{"compound": "ZrSSe (Se-Zr-S from the bottom) on SnSe2 bilayer midway between AbC AbC and AbC BcA stacking", "system": "sites lettered from the bottom, anions in capitals, strained to a common lattice", "method": "rev-vdW-DF2", "remark": "not checked against measurements", "electrostatic potential step (vacuum above minus below) [mV]": 59.9}